Calculated properties

Ge3Si3N8 (space group #146), ε_biax = -1% in the (0001) plane
functional: MACE-MPA-0 (machine-learned potential)
energy relative to the unstrained structure: 3.187 meV/atom
mean biaxial stress (tension positive): -4.859 GPa

scandium aluminate (space group #155), uniaxial strain ∥ [0001]: +1%
functional: PBEsol
energy relative to the unstrained structure: 0.717 meV/atom
uniaxial stress (+ tensile, − compressive): 2.580 GPa

Hf5TiN6 (space group #123), uniaxial strain ∥ [100]: -2%
functional: PET-OMAD-S (machine-learned potential)
energy relative to the unstrained structure: 5.095 meV/atom
uniaxial stress (+ tensile, − compressive): -7.388 GPa

HfO2 (space group Pca21), +1% uniaxial strain along [100]
functional: PET-MAD-S 1.6 (machine-learned potential)
energy relative to the unstrained structure: 1.027 meV/atom
uniaxial stress (+ tensile, − compressive): 2.957 GPa